Task: estimate the hybrid DFT (HSE06) result for the (110) face of Ru3GeSi2 (P4/mmm, No. 123) (4.2-Å-thick slab).
Answer: theoretical band gap 0.00 eV